Simulation summary

Pd (No. 225), bromine diffusing interstitially, highest saddle point for 3D diffusion, Br coordinated by 6 Pd, host Pd displaced from lattice sites
functional: r2SCAN
remark: run without spin, though r2SCAN would give the crystal moments
ħω of Br (softer of two modes perpendicular to the path, fixed host): 18 meV
higher Br vibrational frequency ħω normal to the jump path in a rigid host lattice: 41 meV

Si₂Ti (No. 63), bromine trapped by the titanium vacancy, Br adjacent to 8 Si
functional: r2SCAN
smallest ħω of the three localized Br modes in a rigid host lattice: 17 meV
intermediate ħω of the three localized Br modes in a rigid host lattice: 17 meV
energy of the highest of the three local vibrational modes of Br in a frozen host lattice: 24 meV